DFT results

cubic Pb3HgNa4Li8 (space group Pm-3m, no. 221); AM05 (remark: doubtful: it includes the strain energy of another functional's geometry); ΔH_mix relative to Li2NaPb (Fm-3m) and Li2NaHg (Fm-3m) -5.819 meV/atom